Simulation summary

## CdO (space group Pmmn), neutral Cd vacancy (site 1 of 2), 24-atom cell, Cd-rich
r²SCAN results
defect formation energy: 5.58 eV